Calculated properties

MoCa<sub>2</sub>SrO<sub>6</sub> (P2<sub>1</sub>/c, No. 14) was studied in r2SCAN, where its splitting of the top two valence bands equals 0.00 eV.
Mg<sub>3</sub>Ag<sub>2</sub>Br<sub>8</sub> (C2/m, No. 12) was studied in r²SCAN+rVV10, where its splitting of the top two valence bands equals 0.00 eV.
TmPm<sub>3</sub>Cs<sub>4</sub>S<sub>8</sub> (R-3m, No. 166) was studied in r²SCAN+rVV10, where its splitting of the top two valence bands equals 0.00 eV.
Within r2SCAN, Ra2SrPoO6 (R-3) is found to have a splitting of the top two valence bands of 0.00 eV.